Computed values

Formula & Functional & Remark & D(0 K) [eV] \\
\hline
gas-phase dissociation MoO2Cl2(NMe3)⁺ (in loosely held pieces) → MoO2Cl(NMe3)⁺ + Cl & ωB97M-V//ωB97X-D3(BJ) & not checked against measurements & 2.08 \\